Simulation summary

1. Cu1 Ni1 S3 Sb1 in P2_12_12_1, #19: r2SCAN with HSE06 band edges p-type Fermi-level pinning energy relative to the valence band maximum 0.28 eV, n-type pinning energy below the conduction band minimum 0.07 eV
2. 3R-WS2 in R3m, #160: r2SCAN+rVV10 with HSE06 band edges p-type Fermi-level pinning energy relative to the valence band maximum -1.95 eV, n-type pinning energy below the conduction band minimum -0.90 eV
3. Ag2 Ge1 S1 Te2 in Cmc2_1, #36: r2SCAN+rVV10 with HSE06 band edges p-type Fermi-level pinning energy relative to the valence band maximum -0.23 eV
4. marcasite-type FeP2 in Pnnm: r2SCAN with HSE06 band edges p-type Fermi-level pinning energy relative to the valence band maximum 0.01 eV, n-type pinning energy below the conduction band minimum -0.86 eV
5. Ba1 Ca1 P2 Zn1 in Cmc2_1, #36: r2SCAN+rVV10 with HSE06 band edges p-type Fermi-level pinning energy relative to the valence band maximum -0.31 eV, n-type pinning energy below the conduction band minimum -0.37 eV
6. half-Heusler ScPtSb: r2SCAN with HSE06 band edges p-type Fermi-level pinning energy relative to the valence band maximum -1.36 eV, n-type pinning energy below the conduction band minimum -0.16 eV
7. Si5O(PO4)6 in R-3: r2SCAN with HSE06 band edges (remark: only lower bounds) p-type Fermi-level pinning energy relative to the valence band maximum 1.36 eV, n-type pinning energy below the conduction band minimum 2.11 eV
8. titanite-type CaAlTaO5: r2SCAN with HSE06 band edges p-type Fermi-level pinning energy relative to the valence band maximum 1.81 eV, n-type pinning energy below the conduction band minimum 0.67 eV
9. ordered CuAlTe1.5Se0.5 in C2, #5: r2SCAN+rVV10 with HSE06 band edges p-type Fermi-level pinning energy relative to the valence band maximum -0.21 eV, n-type pinning energy below the conduction band minimum 1.20 eV
10. As2 O5 in P2_12_12_1, #19: r2SCAN with HSE06 band edges (remark: only lower bounds) p-type Fermi-level pinning energy relative to the valence band maximum 1.47 eV, n-type pinning energy below the conduction band minimum -1.05 eV
11. Ba3 P2 Se8 in P2_1/c, #14: r2SCAN+rVV10 with HSE06 band edges p-type Fermi-level pinning energy relative to the valence band maximum -0.12 eV, n-type pinning energy below the conduction band minimum 0.40 eV
12. ordered GaSb0.25As0.75 in P-43m, #215: r2SCAN+rVV10 with HSE06 band edges p-type Fermi-level pinning energy relative to the valence band maximum -0.85 eV, n-type pinning energy below the conduction band minimum -0.53 eV
13. Sr4CaO5 in I4/m: r2SCAN with HSE06 band edges (remark: only lower bounds) p-type Fermi-level pinning energy relative to the valence band maximum 0.32 eV, n-type pinning energy below the conduction band minimum 0.00 eV
14. CaAl2Si2-type BaCd2As2 in P-3m1, #164: r2SCAN+rVV10 with HSE06 band edges p-type Fermi-level pinning energy relative to the valence band maximum -0.57 eV, n-type pinning energy below the conduction band minimum -0.28 eV
15. ordered ZnGe0.5Si0.5P2 in I-4, #82: r2SCAN with HSE06 band edges p-type Fermi-level pinning energy relative to the valence band maximum -0.04 eV, n-type pinning energy below the conduction band minimum 0.08 eV
16. Ga2 Ge1 Se1 in I-42d, #122: r2SCAN with HSE06 band edges p-type Fermi-level pinning energy relative to the valence band maximum 0.14 eV, n-type pinning energy below the conduction band minimum 0.13 eV
17. RhGeTe in Pbca: r2SCAN with HSE06 band edges p-type Fermi-level pinning energy relative to the valence band maximum -0.15 eV, n-type pinning energy below the conduction band minimum -0.73 eV
18. perovskite SrSnO3 in Pnma, #62: r2SCAN with HSE06 band edges p-type Fermi-level pinning energy relative to the valence band maximum 0.82 eV, n-type pinning energy below the conduction band minimum -1.03 eV
19. wurtzite InAs: r2SCAN+rVV10 with HSE06 band edges p-type Fermi-level pinning energy relative to the valence band maximum -0.75 eV, n-type pinning energy below the conduction band minimum -1.17 eV
20. Ir1 P2 in P2_1/c, #14: r2SCAN with HSE06 band edges p-type Fermi-level pinning energy relative to the valence band maximum -1.11 eV, n-type pinning energy below the conduction band minimum -1.27 eV
21. Al8SbAs7 in F-43m: r2SCAN with HSE06 band edges p-type Fermi-level pinning energy relative to the valence band maximum -0.33 eV, n-type pinning energy below the conduction band minimum -0.70 eV
22. La1 O6 Pd1 Sb1 in P312, #149: r2SCAN with HSE06 band edges p-type Fermi-level pinning energy relative to the valence band maximum 2.16 eV
23. BaGe2O5 in Cmce: r2SCAN with HSE06 band edges p-type Fermi-level pinning energy relative to the valence band maximum 1.26 eV, n-type pinning energy below the conduction band minimum 0.03 eV
24. Al1 La3 Mg1 S7 in P6_3, #173: r2SCAN with HSE06 band edges p-type Fermi-level pinning energy relative to the valence band maximum 0.69 eV, n-type pinning energy below the conduction band minimum 0.69 eV
25. sulvanite-type Cu3NbS4: r2SCAN with HSE06 band edges p-type Fermi-level pinning energy relative to the valence band maximum -0.11 eV, n-type pinning energy below the conduction band minimum 0.65 eV
26. C6H3N2SBr in P-1, #2: r2SCAN+rVV10 with HSE06 band edges p-type Fermi-level pinning energy relative to the valence band maximum 1.40 eV, n-type pinning energy below the conduction band minimum 0.69 eV
27. ordered CuAlTe0.5S1.5 in C2, #5: r2SCAN with HSE06 band edges p-type Fermi-level pinning energy relative to the valence band maximum 0.21 eV, n-type pinning energy below the conduction band minimum 1.04 eV
28. Ag2 F1 O3 P1 in C2/c, #15: r2SCAN with HSE06 band edges (remark: only lower bounds) p-type Fermi-level pinning energy relative to the valence band maximum 0.33 eV, n-type pinning energy below the conduction band minimum 0.73 eV
29. AgCu3O2 in R-3m: r2SCAN with HSE06 band edges (remark: only lower bounds) p-type Fermi-level pinning energy relative to the valence band maximum -0.14 eV, n-type pinning energy below the conduction band minimum 0.47 eV
30. Ca1 S4 Y2 in Pnma, #62: r2SCAN with HSE06 band edges p-type Fermi-level pinning energy relative to the valence band maximum 1.10 eV, n-type pinning energy below the conduction band minimum -0.53 eV
31. Al1 As2 K3 in P-1, #2: r2SCAN+rVV10 with HSE06 band edges p-type Fermi-level pinning energy relative to the valence band maximum -0.22 eV, n-type pinning energy below the conduction band minimum -0.05 eV
32. AgCdInS3 in Cm: r2SCAN+rVV10 with HSE06 band edges p-type Fermi-level pinning energy relative to the valence band maximum 0.35 eV, n-type pinning energy below the conduction band minimum 0.17 eV